{"compound": "Ru at the Σ19 (331)[1-10] symmetric tilt grain boundary in fcc Cu", "system": "0.9 solute atoms per nm²", "method": "DFT (r2SCAN)", "remark": "this method missed its lab check", "segregation energy at the most stable site, relative to the most stable site in bulk Cu (negative = bound) [eV]": -0.12}
{"compound": "bare β-Si3N4(0001)", "system": "N atom (bonded to 2 C and Ta, and to Si of the surface; one of 2 alike) of intact adsorbed Ta(NtBu)(NEt2)3, coverage 0.67 per nm²", "method": "HSE06 ΔSCF on r²SCAN+rVV10 geometries", "remark": "not checked against measurements; the surface is metastable, as it has a lower form", "N 1s core-level shift relative to N bonded to 2 C and Ta in gas-phase Ta(NtBu)(NEt2)3 [eV]": 2.08}
{"compound": "the reaction Al(C2H5)2* + CuCl* → Al(C2H5)2Cl* + Cu* on Al/Cu-terminated θ-CuAl2(101)", "method": "optB88-vdW//rev-vdW-DF2", "remark": "this method puts whole depositions too far uphill", "energy change of the surface reaction, each species adsorbed on its own [eV]": -0.35}
{"compound": "bare MgO(100)", "system": "ordered monolayer of the carboxylic acid C7H6O2 (R-COOH → RCOO* + H*, R = phenyl, H* on a surface anion), 3.79 molecules per nm², 2 per cell", "method": "r²SCAN+rVV10 on rev-vdW-DF2 geometries", "remark": "not checked against measurements", "monolayer formation energy per molecule from the uncoated substrate and the vapor (negative values favorable) [eV]": -2.05}
{"compound": "heavily doped GaSb (F-43m) with 3.12% substitution of Ga by Mg ([Mg] = 5.5×10²⁰ cm⁻³)", "system": "periodic array of neutral dopants, at the undoped r2SCAN+rVV10 lattice, no spin-orbit coupling", "method": "LAK on r²SCAN geometries", "remark": "not checked against measurements", "energy difference between the valence band edge and the Fermi level (E_v − E_F) [eV]": 0.243, "E_CBM − E_F [eV]": 1.016}
{"compound": "alpha-quartz GeO₂", "system": "magnesium substituting for germanium (Mg_Ge), net spin 4 μB at charge +2 and 3 μB at charge +1, in a metastable form at charge +1", "method": "hybrid DFT (HSE06)", "remark": "it has rearranged away from the named sites; the same atoms are lower as another defect; the spin is unsure", "double donor level (+2/+1) above E_v [eV]": 0.80, "double donor level (+2/+1) below E_c [eV]": 4.79}
{"compound": "TS1 for Si-O cleavage of Si(OH)₂F-OSiH₃ (SiO₂ cluster model) by aqueous F⁻", "system": "2 further explicit waters, etchant at 1 mol/L, associative path; at this point: Si-F forms", "method": "B3LYP-D4/C-PCM", "distance between the central Si and the leaving O [Å]": 1.632, "imaginary frequency magnitude [cm^-1]": 159, "Si···F distance for the bond being formed [Å]": 2.312, "angle between the forming bond and the leaving-group bond [deg]": 81}
{"compound": "the gas-phase dissociative ionization e⁻ + SiCl3(hfac) → SiCl3 + hfac⁺ (rearranged) + 2 e⁻", "system": "hfac: hexafluoroacetylacetonato", "method": "PBE0-D3(BJ)//ωB97X-D3(BJ)", "remark": "not checked against measurements", "0 K thermochemical limit for the reaction [eV]": 14.03}
{"compound": "monoclinic ZrO2", "space_group": "P21/c", "system": "Cl on O's site next to Ge on Zr's site, charge 0, spin 1/2, on the O site with 3 Zr at a mean 2.09 Å, about C1 symmetry, nucleus: O with 1 Ge at 1.86 Å and 3 Zr at 2.15 to 2.29 Å, 1.86 Å from the atom with the most spin", "method": "hybrid DFT (HSE06)", "remark": "this charge is never the stable one", "isotropic ¹⁷O hyperfine constant A_iso [MHz]": -48.2, "uniaxial hyperfine constant b of the oxygen-17 nucleus (A∥ = a + 2b) [MHz]": -9.01, "¹⁷O quadrupole coupling constant [MHz]": -3.53, "EFG asymmetry parameter η": 0.29, "local spin population from Voronoi analysis [electrons]": 0.058, "integrated s spin density inside the atomic PAW sphere [electrons]": 0.005}
{"compound": "amorphous indium gallium zinc oxide with an atomic ratio of In:Ga:Zn = 5:1:3", "system": "O atom (neighbours Zn at 2.11 Å (which has 5 O), In at 2.11 Å (5 O), Zn at 2.12 Å (5 O), In at 2.21 Å (6 O)), defect-free, quenched sample 5, 1 eV broadening, energy scale calibrated to ZnO's measured peak", "method": "r²SCAN with a full core hole", "remark": "such values missed their lab check; a learned potential made the glass", "O K-edge onset energy (σ = 0.25 Mb) [eV]": 531.23, "centre of gravity of the oxygen K-edge X-ray absorption spectrum over 528–548 eV [eV]": 538.25, "oxygen K-edge absorption peak energy (1st of 3 peaks) [eV]": 534.2, "O K-edge XAS peak position (peak 2 of 3) [eV]": 537.8, "oxygen K-edge NEXAFS peak position (3rd peak out of 3) [eV]": 546.8}
{"compound": "a-InGaO (In:Ga = 1:1)", "system": "O atom (neighbours Ga at 1.90 Å (which has 5 O), Ga at 2.00 Å (5 O), In at 2.08 Å (6 O), In at 2.20 Å (6 O)), defect-free, quenched sample 6, 1 eV broadening, energy scale calibrated to ZnO's measured peak", "method": "LAK with a full core hole on r²SCAN geometries", "remark": "not checked against measurements; a learned potential made the glass", "O K-edge absorption cross section at the 1st of 3 peaks [Mb]": 1.35, "peak absorption cross section at the oxygen K edge (2nd peak out of 3) [Mb]": 0.68, "maximum cross-section of the 3rd of 3 peaks in the O K-edge absorption spectrum [Mb]": 0.48}
{"compound": "surface-fluorinated α-Al₂O₃(0001), 10.2 F nm⁻²", "system": "reaction Al* + 3 F* + en(g) → Al vacancy + AlF3(en)(g) (en = ethylenediamine) at a top Al atom (originally bonded to 3 F and 3 O), in a rebuilt form of the surface, 1.37 nm² cell", "method": "HSE06-D3(BJ)//r²SCAN+rVV10", "remark": "not checked against measurements; the surface has many rebuilt forms, and lower ones may exist", "overall energy of reaction per atom etched [eV]": 2.47}
{"compound": "outward migration of nitrogen at the Al/Ir-terminated (110) surface of IrAl", "system": "the most weakly bound atom of an adsorbed layer of 5.9 N atoms/nm² (3 per cell), with the others left on the surface, from its most stable site up to 2.15 Å deep to that on the surface", "method": "RPBE on rescaled rev-vdW-DF2 geometries", "remark": "not checked against measurements; the layer reconstructs the surface, and other reconstructions may be lower; a lower route may have been missed; the saddle leads to a state with another adatom moved", "overall barrier height excluding zero-point energy [eV]": 0.59}
{"compound": "α-cristobalite SiO2(101) with 2.4 OSiMe3 and 2.4 OH per nm²", "system": "band of the O-H stretch of weakly hydrogen-bonded OH bonded to Si (one mode per cell) at the reacting site after the step O-H* + HfCl4 → O-HfCl3* + HCl, 1.6 nm² cell", "method": "rev-vdW-DF2", "remark": "such values missed their lab check in r2SCAN+rVV10; one of several forms of this termination; the product may have lower forms", "band position (harmonic approximation) [cm^-1]": 3673}
{"compound": "a-GaZnO (Ga:Zn = 1:5)", "system": "O atom (bonded to 1 Ga and 3 Zn; 3.74 Å from the defect) at an O vacancy (charge 0; the missing O was bonded to 2 Ga and 1 Zn; nearest metals Ga at 1.5 Å, Ga at 1.5 Å, Zn at 2.1 Å, Zn at 3.0 Å and Zn at 3.4 Å)", "method": "HSE06 on r²SCAN geometries", "remark": "such values missed their lab check; a learned potential made the glass; the sign means little, as η is near 1", "¹⁷O quadrupole coupling constant (C_Q) [MHz]": -2.46}
{"compound": "amorphous indium gallium zinc oxide with an atomic ratio of In:Ga:Zn = 5:1:6", "system": "O atom (bonded to 2 In and 2 Zn; 3.41 Å from the defect) at an O vacancy (charge +2; the missing O was bonded to 1 In and 2 Zn; nearest metals In at 2.2 Å, Zn at 2.7 Å, Zn at 2.8 Å, Zn at 2.8 Å and Zn at 3.0 Å)", "method": "DFT (r2SCAN)", "remark": "not checked against measurements; a learned potential made the glass; includes a lasting rearrangement of the glass; without the cell's charged background, about 0.2 eV higher per unit of positive charge; with the core hole its sign may differ", "initial-state O 1s core-level binding energy shift relative to the O average in the defect-free film [eV]": -0.09, "initial-state O 1s core-level binding energy shift relative to the same atom in the defect-free structure [eV]": -0.14}
{"compound": "N-terminated ε-TaN(101̄1) with Zn in place of one N atom in the top plane", "system": "Zn relaxes off the site", "method": "rev-vdW-DF2", "remark": "this method missed its lab check on pure metals; metastable, as the impurity lies lower away from the site", "substitution energy of Zn for N, Zn from solid Zn, N returned to gaseous NH₃ minus 3/2 H₂ [eV]": 2.06, "impurity segregation energy, E(this site) − E(same site type 4.8 Å deep) [eV]": -5.38}
{"compound": "acetylacetonate release AlH₂(acac)* → AlH₂* + acac* on cobalt (0001)", "system": "acac: acetylacetonate", "method": "optB88-vdW//rev-vdW-DF2", "remark": "the same calculation in rev-vdW-DF2 missed its lab check; the path may rise further; only an estimate, as no saddle converged; a reactant or product has no intact minimum", "energy barrier for the surface reaction from the adsorbed initial state [eV]": 0.76, "saddle-point energy with respect to the gaseous reactant [eV]": -1.07}
{"compound": "hydroxylated rutile SnO₂ (110) surface with terminal and bridging OH densities of 4.7 and 4.7 nm⁻² respectively", "system": "reaction O-H* + GaCl3 → O-GaCl2* + HCl (first ligand exchange), 1.29 nm² cell", "method": "rev-vdW-DF2//r²SCAN+rVV10", "remark": "not checked against measurements; sensitive to the slab's thickness", "energy change on going from the separated reactants to the separated products [eV]": -0.20, "energy of the separated products relative to the separated reactants, at the best site found [eV]": -0.55, "energy of reaction from isolated reactants to adsorbed products, before any product desorbs [eV]": -0.56, "desorption energy of the gas-phase product [eV]": 0.36}
{"compound": "reaction Ru(hfac)2(CO)2(g) + 3 O2(g) + 10/3 NH3(g) → Ru(s) + 12 CO(g) + 5/3 N2(g) + 12 HF(g)", "system": "hfac: hexafluoroacetylacetonate", "method": "optB88-vdW//rev-vdW-DF2", "remark": "this method missed its lab check, putting depositions too far uphill", "reaction energy (electronic) [eV]": -2.33, "Gibbs reaction energy at 200 °C, all gases at 1 bar each [eV]": -17.36, "Gibbs reaction energy at 300 °C, all gases at 1 bar each [eV]": -20.20, "Gibbs reaction energy at 400 °C, all gases at 1 bar each [eV]": -23.04}
{"compound": "OH/H-terminated Si₀.₅Ge₀.₅(100) (OH on Si and H on Ge of each dimer, alternating sides along the row)", "system": "reacted N2O (split into N2 (with no bond to the surface) and O (on Si)), coverage 0.82 per nm²", "method": "r²SCAN on r²SCAN+rVV10 geometries", "remark": "one random arrangement of the alloy; other products may be lower", "adsorption-induced vacuum level shift ΔE_vac (relative to the surface without adsorbate) [eV]": 0.17}
{"compound": "pristine Ta(110)", "system": "Mo atom (in C5MoO5; bonded to 5 C, and to 2 Ta of the surface) of the adsorbed product of the step Mo(CO)6 → Mo(CO)5* + CO*, coverage 0.81 per nm²", "method": "RPBE ΔSCF on r²SCAN+rVV10 geometries", "remark": "its lab check passed, but had no case like this; its calibration, in a metal, may not carry over; the product may have lower forms; less sure for a transition metal in a compound", "Mo 3d5/2 core-level binding energy relative to E_F (calibrated against one experimental peak) [eV]": 227.85}
{"compound": "CoCl₂(101̄4) with one added CoCl₂ unit", "system": "reaction Co* + THF(g) → Co(THF)* at the added Co atom (originally bonded to 4 Cl), 1.49 nm² cell", "method": "HSE06-D3(BJ)//r²SCAN+rVV10", "remark": "not checked against measurements", "reaction energy of the ligand's uptake [eV]": -1.26}
{"compound": "aqueous-phase hydrolysis of the Al-As linkage by water in the Al(OH)₂(H₂O)-AsH₂ cluster representing AlAs", "system": "3 further explicit waters, in pure water, hydrolysis", "method": "r²SCAN-D4/SMD//B3LYP-D4", "remark": "this method missed its lab check; includes the metal's uptake of water; the metal may hold too few waters", "reactant-complex free energy at 25 °C, referenced to the free reactants [kJ/mol]": -22.8, "relative free energy of transition state 1 from the separated reactants, Al–As dissociation, 25 °C [kJ/mol]": 12.5, "free energy of the intermediate referenced to the isolated reactants, bond broken with no new group other than water on the metal, T = 25 °C [kJ/mol]": -9.3, "G(product complex) − G(separated reactants) at 25 °C [kJ/mol]": -88.9}
{"compound": "reactant complex of the gas-phase protolysis MoO2(acac)2 + (CH3)3CNH2 → MoO2((CH3)3CNH)(acac) + Hacac", "system": "singlet; Hacac: acetylacetone (enol), acac: acetylacetonate", "method": "ωB97X-D3(BJ)", "entropy relative to the separated reactants at 298 K and 1 bar [J/(mol K)]": -186.3, "Hirshfeld fragment charge (first reactant) [e]": -0.11}
{"compound": "O vacancy near the interface of amorphous SiO₂ on monolayer MoS₂", "system": "3.2 Å into the amorphous SiO2 from interface 2, at a site bonded to 2 Si", "method": "HSE06+D3(BJ)", "remark": "one site in one model", "M_tot (spin) for charge state +1 [μB]": 1, "shortest Si···Si separation across the vacancy, charge state +1 [Å]": 2.97, "Hirshfeld spin on the main spin-bearing atom, Si, q = +1 [μB]": 0.35}
{"compound": "amorphous Ga-Zn oxide (Ga:Zn = 1:2)", "system": "O atom (of a hydroxyl; neighbours Ga at 1.91 Å (which has 4 O), Zn at 2.02 Å (4 O); H at 0.984 Å; 0.98 Å from the defect) at interstitial H (charge +1; as a hydroxyl; nearest metals Ga at 2.5 Å, Zn at 2.5 Å, Zn at 2.8 Å, Ga at 3.0 Å and Zn at 3.3 Å), 1 eV broadening, energy scale calibrated to ZnO's measured peak", "method": "r²SCAN with half a core hole", "remark": "such values missed their lab check; a learned potential made the glass; includes a lasting rearrangement of the glass", "O K-edge onset energy (σ = 0.25 Mb) [eV]": 533.97, "centre of gravity of the oxygen K-edge X-ray absorption spectrum over 528–548 eV [eV]": 540.17, "oxygen K-edge absorption peak energy (1st of 2 peaks) [eV]": 536.2, "O K-edge XAS peak position (peak 2 of 2) [eV]": 539.7}
{"compound": "reaction Ni(tmeda)Cl2* → Ni(tmeda)Cl* + Cl* on Al/Ni-terminated NiAl(110) precovered with 3.0 CH3CH(CH2)CH3 per nm²", "system": "1.64 nm² cell, tmeda: tetramethylethylenediamine", "method": "harmonic transition-state theory on optB88-vdW//rev-vdW-DF2", "remark": "the same calculation in rev-vdW-DF2 missed its lab check on clean surfaces' barriers; the barrier may be far too high, as the path may not begin at the reactant's lowest pose; any barrier to entering the layer is left out; may be too fast, as any rise to the separated fragments isn't counted", "log10 of the probability of reaction per impinging gas molecule at 300 °C, provided the layer does not block it": 0.0}
{"compound": "SiH₂I₂(ads) on NbSi₂(101̄2) (Si-term., 7.8 CH₃/nm² preadsorbed)", "system": "1.53 nm² cell", "method": "rev-vdW-DF2", "remark": "this method missed its lab check on clean surfaces; the surface itself rearranges; an adsorbed state may be short-lived; it may split as it lands; may include a further rebuilding of the surface", "adsorption energy ΔE_ads (exothermic negative) [eV]": -0.39}
{"compound": "the aqueous cleavage of the Si-N bond of Si(OSiH3)(NH2)2-NHSiH3 (a cluster model of silicon oxynitride) by two HF", "system": "3 further explicit waters, etchant at 1 mol/L, its parts already together, an alternative to the lowest path found, associative path", "method": "ωB97M-V/SMD//B3LYP-D4", "remark": "this method missed its lab check; ωB97M-V's Si-N barriers are far below those from measured etch rates", "maximum Gibbs energy rise from the reactants or any minimum to a later transition state at 25 °C [kJ/mol]": 51.1}
{"compound": "tetragonal HfSiO₄", "space_group": "#141", "system": "complex of titanium substituting for hafnium and an oxygen-site vacancy (Ti_Hf–V_O), charge -1, spin 1/2, about Cs symmetry, nucleus: Hf with 7 O at 2.09 to 2.27 Å, 3.63 Å from the atom with the most spin", "method": "hybrid DFT (HSE06)", "remark": "hardly checked against measurements for such a metal; the isotropic part lacks core polarization", "A_iso(¹⁷⁷Hf) [MHz]": -1.65, "¹⁷⁷Hf anisotropic hyperfine parameter b (A∥ = a + 2b) [MHz]": -0.08}
{"compound": "rhombohedral LaAlO₃", "system": "complex of calcium substituting for lanthanum and nitrogen substituting for oxygen (Ca_La–N_O), in its lowest form at each charge", "method": "hybrid DFT (HSE06)", "remark": "rough, as the host's stress is far from linear; the supercell may bias an open shell's anisotropy; depends on the cell's size; not checked against measurements", "hydrostatic strain-induced shift in formation energy for charge state q = +3 at ΔV/V = -1.5%, with E_F at the valence band maximum [meV]": 176, "hydrostatic strain-induced shift in formation energy for charge state q = +3 at ΔV/V = +1.5%, with E_F at the valence band maximum [meV]": -186, "formation energy at +2% (001) biaxial strain relative to the unstrained crystal, charge state +3, Fermi level at the valence band maximum [meV]": 143}